Simulation summary

crystal  case  functional  remark  result
cubic AlN (100) slab model (rock salt, Fm-3m, 8 cation layers, no substrate)  2×2 slab model with a 32 Å² cross section, 2 HF added to each of its two faces  r2SCAN+rVV10  not checked against measurements; it may have no barrier to the lower form; only metastable  average Bader charge on the cations of cation plane 1, counting inwards from the surface (mean of the two sides) 2.47 e; average Bader charge on the cations of cation plane 2, counting inwards from the surface (mean of the two sides) 2.47 e; average Bader charge on the cations of cation plane 3, counting inwards from the surface (mean of the two sides) 2.47 e; average Bader charge on the cations of cation plane 4, counting inwards from the surface (mean of the two sides) 2.47 e
Pca2_1 Hf0.5Zr0.5O2 (101) slab in vacuum (8 cation layers)  polar axis along c, alternating Hf and Zr planes, 1 NH3 adsorbed per 37 Å² surface cell on each side  r2SCAN+rVV10  not checked against measurements; it may have no barrier to the lower form; only metastable  mean cation Bader charge Q_B in cation layer 1 from the positively polarised surface 2.62 e; mean cation Bader charge Q_B in cation layer 2 from the positively polarised surface 2.66 e; mean cation Bader charge Q_B in cation layer 3 from the positively polarised surface 2.67 e; mean cation Bader charge Q_B in cation layer 4 from the positively polarised surface 2.67 e; mean cation Bader charge Q_B in cation layer 5 from the positively polarised surface 2.67 e; mean cation Bader charge Q_B in cation layer 6 from the positively polarised surface 2.68 e
free-standing (10-11) film of 6 cation layers cut from hexagonal (P-3m1) La2O3  2×1 slab supercell, top and bottom each binding 5 H2O per 55 Å² cell, (hkl) in the 3.9 × 3.9 × 6.1 Å setting  r2SCAN+rVV10  not checked against measurements  average Bader charge on the cations of cation plane 1, counting inwards from the surface (mean of the two sides) 2.18 e; average Bader charge on the cations of cation plane 2, counting inwards from the surface (mean of the two sides) 2.10 e; average Bader charge on the cations of cation plane 3, counting inwards from the surface (mean of the two sides) 2.08 e
isolated slab of 4 cation layers cleaved from bulk rutile GeO2 (P42/mnm) along the (110) plane  2×1 slab model with a 36 Å² cross section, 2 NH3 added to each of its two faces  r2SCAN+rVV10  not checked against measurements  average Bader charge on the cations of cation plane 1, counting inwards from the surface (mean of the two sides) 2.54 e; average Bader charge on the cations of cation plane 2, counting inwards from the surface (mean of the two sides) 2.59 e